First-principles data

formula; space group; theory; result
Mg4Al6O13; I-43m; TDDFT on the F centre (PBE0, in an embedded cluster); "band-averaged optical absorption energy of the F centre calculated with TD-DFT 5.24 eV; F-centre excitation energy (lowest band component, TD-DFT) 4.76 eV; F-band splitting from TDDFT 0.82 eV"
cubic RbMgF₃; -; r2SCAN; "modulus of rigidity (G) 50 GPa; Young modulus 122 GPa"